DFT results

We ran rev-vdW-DF2 on a sheet of CrSBr in Pmmn (layer count 1) and found that its E_vac − E_VBM is 5.97 eV.

We ran DFT (PBE) on GaSb in P3m1 and found that its calculated highest occupied to lowest unoccupied eigenvalue gap is 0.065 eV.

When boron replacing silicon (site 2 of 3) in W2Si3C5 in R3m (1/12 substitution) is calculated with DFT (PBEsol), the unit-cell parameter a is 3.078 angstrom, the lattice parameter c is 40.37 angstrom, the average bond length at the dopant site (4 nearest neighbors) is 1.737 angstrom and the volume change per atom is -1.662 %.

We ran DFT (PBEsol) on copper replacing nickel in platinum nickel fluoride PtNiF4 in Cmmm (1/4 substitution) and found that its net spin magnetic moment per cell is 0.992 Bohr magnetons and its highest spin magnetic moment among all atomic sites is 1.407 Bohr magnetons.